CoPtGe4 (space group R-3m); PBEsol (remark: without LO-TO splitting); highest zone-center phonon: 255 cm-1
Zr2Co2Sn (space group P4/mbm); PET-OMat-S (machine-learned potential) (remark: without LO-TO splitting); highest zone-center phonon: 221 cm-1
Ti2VO4 (space group Fdd2, no. 43); PBEsol (remark: without LO-TO splitting); highest zone-center phonon: 566 cm-1
ordered Sb2Se0.5Te2.5 (space group Imm2, no. 44); MACE-MPA-0 (machine-learned potential) (remark: without LO-TO splitting); highest zone-center phonon: 130 cm-1
CaPdAgSi2 (space group I-4m2, no. 119); PET-OMAD-S (machine-learned potential) (remark: without LO-TO splitting); highest zone-center phonon: 417 cm-1
aluminium orthovanadate (space group C2/m, no. 12); PET-MAD-S 1.6 (machine-learned potential) (remark: without LO-TO splitting); highest zone-center phonon: 949 cm-1
HRhS2 (space group Pmn2_1, no. 31); MACE-MPA-0+D3(BJ) (machine-learned potential) (remark: without LO-TO splitting); highest zone-center phonon: 2451 cm-1
V5W4Cr (space group P4/mmm, no. 123); PBEsol (remark: without LO-TO splitting); highest zone-center phonon: 331 cm-1